Task: estimate the DFT (r2SCAN) result for SrHf₂₀S₁₂ (space group P2/m).
Answer: shear modulus 71 GPa and Young's modulus 176 GPa

Task: estimate the DFT (r2SCAN) result for Bi₉VO₁₆ (space group P4/n).
Answer: shear modulus 30 GPa and Young's modulus 75 GPa

Q: What does DFT (r2SCAN) give for ScV2O4 (space group Fd-3m)?
A: The shear modulus is 50 GPa and the Young's modulus is 139 GPa.

Task: estimate the DFT (r2SCAN) result for Pd₅Te₆ (space group P3̄1m).
Answer: shear modulus 21 GPa and Young's modulus 59 GPa

Q: What does DFT (r2SCAN) give for ordered Ba₀.₅Ca₀.₅H₂ (space group P2₁/c)?
A: The shear modulus is 20 GPa and the Young's modulus is 49 GPa.

Q: What does r²SCAN+rVV10 give for Cu₂HgSnTe₂S₂ (space group C2)?
A: The shear modulus is 22 GPa and the Young's modulus is 58 GPa.

Q: What does DFT (r2SCAN) give for NaLa₇Bi₇IO₃₂ (space group P2)?
A: The shear modulus is 44 GPa and the Young's modulus is 117 GPa.

Task: estimate the r²SCAN+rVV10 result for Mg₂CdO₃ (space group C2/m).
Answer: shear modulus 92 GPa and Young's modulus 232 GPa

Task: estimate the DFT (r2SCAN) result for Ce₃ON₃ (space group I4̄3m).
Answer: shear modulus 32 GPa and Young's modulus 86 GPa

Q: What does DFT (r2SCAN) give for YMnFeO₄ (space group C2/m)?
A: The shear modulus is 55 GPa and the Young's modulus is 145 GPa.

Task: estimate the DFT (r2SCAN) result for LuScMg₄Rh₄ (space group P4/mmm).
Answer: shear modulus 51 GPa and Young's modulus 128 GPa

Q: What does DFT (r2SCAN) give for BaRuO₃ (space group P321)?
A: The shear modulus is 31 GPa and the Young's modulus is 83 GPa.